r²SCAN+rVV10 predicts that Sb₁₇S₂₇ (001) in P1 (top layer S (out of 3 S), then Sb) has a WF of 4.75 eV.

HSE06 gives MgCl₂·H₂O (001) in Pnma (top layer H, then O, from the bulk band edges) an ionisation energy of 7.60 eV.

r²SCAN predicts that the (101) surface of Ba2ZnGe2O7 in P-421m (ending in O (out of GeO) over Ba, 2 O, Ge (out of GeO) and ZnO, from the bulk band edges) has an ionisation energy of 5.75 eV.

r²SCAN predicts that TaTi₃N (110) in Pm3̄m (top layer TiTaN, then 2 Ti) has a WF of 3.08 eV.

r²SCAN with HSE06 band edges predicts that fluorine incorporated on the oxygen sublattice (FO) in GeTe₂O₆ in P2₁/c (atomic position 4e: 0.27, 0.71, 0.59) has a ZPL energy for hole capture by the 0 charge state of 3.18 eV, a relaxation energy for hole capture in charge state 0 of 1.40 eV, a mean phonon energy of the q → q + 1 hole-capture transition with q = 0 of 45 meV, a lower limit of the Huang-Rhys parameter for hole capture at q = 0 of 31.5, a classical barrier ΔEb for non-radiative hole capture in the 0 charge state of 0.57 eV and a PL peak position for radiative hole capture by the 0 charge state of 1.78 eV.

r²SCAN+rVV10 predicts that CeK₃P₂S₈ (010) in P2₁/c (top layer K, then K and S) has a μ_loc (topmost Ce atoms) of 0.99 Bohr magnetons.

r²SCAN gives IrRhZr₄ (110) in I422 (top layer a half-occupied layer of Zr, then Zr) a Δz of surface Zr (positive away from the slab center) of -0.35 angstrom.

HSE06 gives a missing phosphorus atom (VP) in SrPTe₃ in P2₁/c a (+/−) level relative to the valence band maximum of 1.15 eV and a (+/−) level's depth below the conduction band minimum of 0.70 eV.

r²SCAN with HSE06 band edges predicts that vanadium incorporated on the cadmium sublattice in BeCd₂O₃ in Cmc2₁ (at the defect's most favorable μ limit) (remark: further charges may be stable) has a formation energy (EF = Eg/2) of -1.97 eV.

r²SCAN predicts that L12 titanium trialuminide (110) (top layer a half-occupied layer of TiAl, then 2 Al) has a Δz of surface Ti (positive away from the slab center) of -0.22 angstrom and a Δz of surface Al (positive away from the slab center) of 0.03 angstrom.

PBE0 predicts that magnesium incorporated on the hafnium sublattice paired with niobium incorporated on the hafnium sublattice (MgHf–NbHf) in baddeleyite-type hafnium dioxide has a (−/2−) level relative to the valence band maximum of 4.66 eV and a (2−/3−) level relative to the valence band maximum of 5.42 eV.

HSE06 predicts that C₂₄H₂₈B₂CaN₁₆O₂ (101̄) in P1̄ (top layer H, then H and HN, from the bulk band edges) has an E_vac − E_CBM of 0.92 eV.

r²SCAN with HSE06 band edges gives the titanium self-interstitial (Tiᵢ) in SnTi₂O₆ in P3̄1m (at the defect's most favorable μ limit) (remark: further charges may be stable) a formation energy (EF = Eg/2) of -4.09 eV.

r²SCAN+U+rVV10 gives the (201̄) surface plane of vivianite (Fe₃(PO₄)₂·8H₂O) (top layer 2 H, then 2 O, 2 H, 2 O and P, from the bulk band edges) an E_vac − E_CBM of 1.30 eV.

HSE06 predicts that the (112̄0) surface plane of Eu(ClO₄)₃ (europium(III) perchlorate) in P6₃/m (top layer O, then 2 O, a half-occupied layer of Cl₂O₂, 2 O, Cl, 2 O and Cl, from the bulk band edges) has an E_vac − E_CBM of 8.49 eV.

r²SCAN+rVV10 with HSE06 band edges predicts that a titanium-on-copper antisite defect (TiCu) in TiCuPSe₅ in P1̄ (Wyckoff position 2i (0.04, 0.35, 0.37)) (remark: further charges may be stable) has a (2+/+) level relative to the valence band maximum of 0.01 eV and a (2+/+) level's depth below the conduction band minimum of 0.93 eV.